Formula & Symmetry & System & Method & Remark & Result \\
\hline
MoMnFeAl & No. 99 & +2.4% biaxial strain in the (100) plane & DFT-HSE06 & - & frequency of the lowest Γ-point optical mode (negative values denote imaginary frequencies) 166.0 1/cm \\
GaAl4As4P & No. 119 & - & DFT-HSE06 & - & computed bandgap energy 2.06 eV \\
CsRbZn2P2 & P-3m1 & - & DFT-PBEsol & - & hole effective mass (harmonic mean over directions) 0.187 m_e; arithmetic mean of the Voigt and Reuss shear moduli 27.11 GPa; polycrystalline Young's modulus (Hill) 66.24 GPa; elastic modulus C11 106.3 GPa; elastic modulus C12 30.42 GPa \\
Mg5STe4 & No. 160 & - & PET-MAD-S 1.6 (machine-learned potential) & without LO-TO splitting & highest Γ-point phonon frequency 368 1/cm \\
CaCuNiP2 & I-4m2 & - & DFT-HSE06 & - & elastic modulus C33 228.9 GPa; elastic modulus C44 93.57 GPa; Poisson's ratio (Hill) 0.229; isotropic aggregate VP 6.575 km s⁻¹; transverse sound velocity vt of the polycrystalline aggregate 3.897 km s⁻¹; Debye temperature from elastic wave velocities 524.8 K \\
Pb5Se4Te & No. 166 & +2% biaxial strain in the (0001) plane & DFT-HSE06 & - & unit cell dimension a 4.499 Å; unit cell dimension c 52.96 Å; calculated density 7.938 g/cm³; average distance from each atom to its closest neighbor 3.127 Å; shortest Pb–X distance (X in the first shell) 3.110 Å; d_max from Pb to its first coordination shell 3.245 Å \\
4Hb-TaS2 & No. 194 & +0.5% biaxial strain in the (0001) plane & HSEsol & - & mean density of states in a window of roughly ±0.4 eV centred on EF 0.438 states/eV per atom \\
Mg2CdI6 & No. 12 & - & SCAN0 & - & computed min. direct gap 4.652 eV \\
BeHgMnTe3 & Imm2 & - & GAM & not the ground state & formation energy -0.01 eV atom⁻¹ \\
GaAlPN & No. 115 & - & DFT (LDA) & - & mean density of states in a window of roughly ±0.2 eV centred on EF 0.086 states/eV per atom \\
Zr3TiSe8 & No. 8 & - & AM05 & - & computed bandgap energy 0.22 eV \\
SnVS4 & No. 160 & - & HSE06+D3(BJ) & - & mean density of states in a window of roughly ±0.2 eV centred on EF 0.134 states/eV per atom; spin polarization near the Fermi level 44.30 %; maximum site-projected spin moment 1.247 Bohr magnetons \\
In3Al2GaSb6 & C2/m & - & DFT-r2SCAN & - & formation energy 0.00 eV atom⁻¹ \\
Cr4N & No. 65 & at 5 GPa & AM05 & - & mean density of states in a window of roughly ±0.2 eV centred on EF 1.040 states/eV per atom \\
Ti2VAu & P4/mmm & - & SevenNet-0 (machine-learned potential) & - & arithmetic mean of the Voigt and Reuss shear moduli 31.72 GPa; polycrystalline Young's modulus (Hill) 87.70 GPa; elastic modulus C11 159.7 GPa; elastic modulus C12 105.6 GPa; elastic modulus C13 111.3 GPa; elastic modulus C33 144.2 GPa \\
La3In2 & No. 71 & -3.6% biaxial strain in the (010) plane & r2SCAN+SOC & - & mean density of states in a window of roughly ±0.2 eV centred on EF 0.727 states/eV per atom; ΔE vs. the undeformed cell 18.99 meV per atom; avg. in-plane stress (+ = tension) -2.757 GPa \\